Calculated properties

PBEsol run on AlTaO4 (space group Pbcn), +0.5% biaxial strain in the (001) plane finished: longest center-to-vertex distance in the Al coordination polyhedron = 1.928 Å, strain perpendicular to the (001) plane = -0.428 %
PBEsol run on AlCu (space group P21/m), -2% biaxial strain in the (010) plane finished: longest center-to-vertex distance in the Al coordination polyhedron = 2.905 Å, strain perpendicular to the (010) plane = 1.531 %